{"compound": "TiPtSi", "space_group": "No. 62", "system": "(210) facet", "method": "r2SCAN", "molecular H₂ adsorption energy (DFT, r2SCAN) [eV]": -0.36}